DFT results

At the HSE06 level, a B-for-Se substitution (site 2 of 2) in ordered ScSe0.75S0.25 (No. 65) (substitution level 1/12) shows a substitution energy of 1.17 eV. At the HSE06 level, a Ta-for-Sc substitution in BaSc2S3 (No. 164) (substitution level 1/8) (remark: doubtful) shows a substitution energy of 3.28 eV. At the MACE-MPA-0 (machine-learned potential) level, a Sn-for-Ga substitution in Y2Zn4GaAl3 (No. 115) (substitution level 1/4) shows a substitution energy of 0.49 eV. According to r²SCAN, a Lu-for-Sc substitution (next to 6 C) in ScAl2CNO (No. 166) (substitution level 1/6) has a substitution energy of 0.45 eV. According to HSE06, a F-for-O substitution (next to 2 W) in WTiO4 (No. 26) (substitution level 1/16) has a substitution energy of 0.48 eV. At the HSE06 level, a Sn-for-As substitution in Zn2Si2P3As (No. 5) (substitution level 1/4) (remark: doubtful: it includes the strain energy of another functional's geometry) shows a substitution energy of 2.32 eV. At the BEEF-vdW level, a Ni-for-Mn substitution in tetragonal MnN (substitution level 1/16) (remark: doubtful: it includes the strain energy of another functional's geometry) shows a substitution energy of 1.82 eV. According to r2SCAN+SOC, a Ti-for-Zr substitution in Zr2Rh2Ag (No. 127) (substitution level 1/12) (remark: doubtful: it includes the strain energy of another functional's geometry) has a substitution energy of 0.33 eV. According to HSE06, a Cl-for-F substitution in Rb2ScAgF6 (No. 139) (substitution level 1/18) (remark: doubtful: it includes the strain energy of another functional's geometry) has a substitution energy of 2.17 eV. At the MACE-MPA-0 (machine-learned potential) level, an In-for-Ge substitution in GeSb4Se4 (No. 164) (substitution level 1/4) (remark: doubtful: it includes the strain energy of another functional's geometry) shows a substitution energy of -0.40 eV. At the r²SCAN level, Br substituting for Se (4-fold site) in Bi2Se3O10 (C2/c) (1 in 6) shows a substitution energy of 5.48 eV. According to HSE06, a B-for-Ga substitution in GaAl3N2P2 (No. 156) (substitution level 1/4) (remark: doubtful: it includes the strain energy of another functional's geometry) has a substitution energy of -0.78 eV. At the PET-MAD-S 1.6 (machine-learned potential) level, Se substituting for C in Nb2AlC MAX phase (P63/mmc) (1 in 8) shows a substitution energy of 3.87 eV. According to r²SCAN, Ni substituting for Cr in Ca2CrTaO6 (C2/m) (1 in 4) (remark: not the ground state) has a substitution energy of 3.86 eV. According to PBEsol, a Cd-for-Li substitution (site 1 of 2) in Li2MgMnF6 (No. 146) (substitution level 1/8) has a substitution energy of 4.91 eV. At the PET-OMat-S (machine-learned potential) level, Mn substituting for Co in Co2B (I4/mcm) (1 in 16) shows a substitution energy of -0.16 eV. At the r2SCAN+SOC level, Au substituting for Zn in AgZn2InTe4 (I-42m) (1 in 8) (remark: doubtful: it includes the strain energy of another functional's geometry) shows a substitution energy of 1.34 eV. At the vdW-DF-cx level, an I-for-Se substitution (site 1 of 4) in TaMoS2Se2 (No. 156) (substitution level 1/12) (remark: doubtful: it includes the strain energy of another functional's geometry) shows a substitution energy of 0.61 eV. At the PET-OMat-S (machine-learned potential) level, a Ni-for-Cu substitution in V4AuCuC2 (No. 187) (substitution level 1/4) shows a substitution energy of -0.17 eV. At the rVV10 level, a Sn-for-Bi substitution in SrBi2O4 (No. 166) (substitution level 1/8) shows a substitution energy of -0.05 eV. At the PBEsol level, a Na-for-Ca substitution in CaLa2Se4 (No. 10) (substitution level 1/4) shows a substitution energy of 2.80 eV. According to HSE06, a Sr-for-Ca substitution in CaMg3 (No. 194) (substitution level 1/12) has a substitution energy of 0.17 eV. According to PBEsol, a Ta-for-vanadium substitution in Sr2VN3 (No. 15) (substitution level 1/4) has a substitution energy of 0.23 eV. According to MACE-MPA-0+D3(BJ) (machine-learned potential), a W-for-Ta substitution in LiCu2TaSe4 (No. 111) (substitution level 1/4) has a substitution energy of 1.33 eV. At the PBEsol+D3(BJ) level, Te substituting for As in MgHgSi2As4 (I-4) (1 in 20) (remark: doubtful: it includes the strain energy of another functional's geometry) shows a substitution energy of 0.97 eV. According to r²SCAN, a Zr-for-Al substitution in WAlO4 (No. 12) (substitution level 1/6) (remark: doubtful: the cell's symmetry or starting geometry may have kept it from a lower structure) has a substitution energy of 0.65 eV. At the PET-OMAD-S (machine-learned potential) level, a Sn-for-P substitution (site 1 of 4) in In3GaP2As2 (No. 160) (substitution level 1/12) shows a substitution energy of 1.50 eV. According to PBEsol, a Nb-for-Ti substitution (next to 8 Pt, 2 Ta and 2 Ti) in Ti2TaPt3 (No. 74) (substitution level 1/12) has a substitution energy of 0.51 eV. According to r²SCAN, a Ge-for-Sb substitution in CsRbCd2Sb2 (No. 164) (substitution level 1/8) has a substitution energy of 1.58 eV. At the HSE06 level, a Si-for-Au substitution in AuIn2 (No. 225) (substitution level 1/8) (remark: doubtful) shows a substitution energy of 1.64 eV. According to PET-OMat-S (machine-learned potential), a Ge-for-As substitution (site 1 of 3) in In2Ga4As5Sb (No. 5) (substitution level 1/10) has a substitution energy of 0.86 eV. At the HSE06 level, a Cd-for-W substitution in inverse trirutile WV2O6 (substitution level 1/4) (remark: doubtful: the cell isn't fully relaxed) shows a substitution energy of 5.31 eV.